Cr(BF4)F (space group C2/c); r2SCAN+U; incompressibility 13 GPa
ScNi3H (space group Pm-3m); DFT-r2SCAN; incompressibility 172 GPa
Fe4CoSiB2 (space group I4/mcm); DFT-r2SCAN; incompressibility 210 GPa
Nb3Fe3B (space group Fd-3m); DFT-r2SCAN; incompressibility 178 GPa
BiNiO2F (space group Cm); r2SCAN+rVV10; incompressibility 101 GPa
FeCoPd2As2 (space group P-4m2); DFT-r2SCAN; incompressibility 137 GPa
GaGeRuO$_6$ (space group P4$_2$nm, no. 102); DFT-r2SCAN; incompressibility 235 GPa
Mo$_3$NiLi$_2$N$_6$ (space group P6$_3$/mcm, no. 193); DFT-r2SCAN; incompressibility 198 GPa
MnHgCu$_3$SbO$_6$ (space group P1, no. 1); r2SCAN+U; incompressibility 88 GPa
Mo$_2$VO$_5$ (space group P$\bar{1}$, no. 2); r2SCAN+U; incompressibility 183 GPa
Fe$_4$BaO$_7$ (space group Pmmn, no. 59); DFT-r2SCAN; incompressibility 104 GPa
MnBr2 (space group P-3); r2SCAN+U+rVV10; incompressibility 31 GPa; vs experiment: MnBr2 (P-3m1): bulk modulus 18.7 GPa